DFT results

PET-OMat-S (machine-learned potential) gives NbPd in No. 129 a bulk modulus of 180 GPa.
HSE06+D3(BJ) predicts that HfSe$_{2}$SnTe$_{2}$ in No. 12 has a bulk modulus of 37 GPa.
DFT (PBEsol) gives Au$_{2}$In$_{2}$Se$_{3}$Te in No. 5 a bulk modulus of 26 GPa.
MACE-MPA-0 (machine-learned potential) predicts that Ca$_{2}$Pd$_{3}$Zn in No. 166 has a bulk modulus of 74 GPa.
DFT (PBEsol) predicts that C$_{5}$Si$_{3}$Ti$_{2}$ in No. 156 has a bulk modulus of 195 GPa.
hybrid DFT (HSE06) predicts that AgIn5 in P4/mmm has a bulk modulus of 43 GPa.
DFT (PBEsol) predicts that AgHfS$_{4}$Y in No. 74 has a bulk modulus of 72 GPa.
DFT (PBEsol) predicts that AuBiPb in No. 216 has a bulk modulus of 68 GPa.
BLYP predicts that RhScZn$_{4}$ in No. 216 has a bulk modulus of 102 GPa.
DFT (PBEsol) gives CLaRu$_{2}$Zn$_{2}$ in No. 123 a bulk modulus of 164 GPa.
PET-OMAD-S (machine-learned potential) gives Be$_{4}$GaIr in No. 216 a bulk modulus of 169 GPa.
PET-OMat-S (machine-learned potential) gives CsHgRbTe in No. 216 a bulk modulus of 11 GPa.
DFT (PBEsol) predicts that AgO$_{3}$Ru in No. 47 has a bulk modulus of 164 GPa.
SevenNet-0 (machine-learned potential) predicts that Nb2Ta3V in R-3m has a bulk modulus of 156 GPa.
PET-OMat-S (machine-learned potential) gives Zr2TiCu in P4/mmm a bulk modulus of 102 GPa.
PET-OMAD-S (machine-learned potential) gives C$_{5}$GeSi$_{4}$ in No. 82 a bulk modulus of 206 GPa.
Tersoff (force field) predicts that C$_{5}$Si$_{7}$ in No. 157 has a bulk modulus of 297 GPa.
PET-OMat-S (machine-learned potential) predicts that MgPd$_{2}$SrZn$_{2}$ in No. 164 has a bulk modulus of 54 GPa.
rev-vdW-DF2 gives GeSeTe in No. 12 a bulk modulus of 21 GPa.
PET-OMat-S (machine-learned potential) gives Ba$_{6}$S$_{3}$SeTe$_{2}$ in No. 5 a bulk modulus of 34 GPa.
DFT (PBEsol) predicts that AsB$_{3}$PSb in No. 8 has a bulk modulus of 135 GPa.
DFT (PBEsol) gives GaAl4As5 in I-4 a bulk modulus of 72 GPa.
PET-MAD-S 1.6 (machine-learned potential) gives InN$_{6}$Y$_{5}$ in No. 10 a bulk modulus of 156 GPa.
DFT (PBEsol) gives ScSe$_{2}$Y in No. 160 a bulk modulus of 88 GPa.
DFT (PBEsol) predicts that AuGeZr in No. 187 has a bulk modulus of 139 GPa.
DFT (PBEsol) gives CdSn$_{4}$Te$_{5}$ in No. 139 a bulk modulus of 48 GPa.
DFT (PBEsol) gives TaNb2AsBi2 in Imm2 a bulk modulus of 137 GPa.
rev-vdW-DF2 predicts that WTaTiC3 in P-6 has a bulk modulus of 287 GPa.
DFT (PBEsol) predicts that Br$_{6}$Cs$_{2}$Th in No. 164 has a bulk modulus of 12 GPa.
DFT (PBEsol) gives BeKP in No. 187 a bulk modulus of 49 GPa.
PET-OMAD-S+D3(BJ) (machine-learned potential) gives Br$_{4}$I$_{2}$K$_{2}$Te in No. 12 a bulk modulus of 18 GPa.
PET-OMat-S (machine-learned potential) gives AlGa$_{4}$InP$_{4}$Sb$_{2}$ in No. 5 a bulk modulus of 60 GPa.